Simulation summary

InGaZnO4 with an amorphous structure, Ga atom (with a share of the trapped electrons; neighbours O at 1.87, 1.88 and 1.93 Å; nearest metal In at 2.66 Å; 2.78 Å from the defect) at interstitial H (charge -1; as a hydroxyl; nearest metals Zn at 2.4 Å, Zn at 2.4 Å, Zn at 2.5 Å, In at 2.7 Å and Ga at 2.8 Å) by LAK ΔSCF on r2SCAN geometries (remark: not checked against measurements; a learned potential made the glass; metals trap two of the electrons, and in HSE06 such forms are almost never as stable as charge +1; includes a lasting rearrangement of the glass; without the cell's charged background, about 0.2 eV higher per unit of positive charge) -> Ga 2p binding energy relative to the average for gallium in the defect-free film -0.25 eV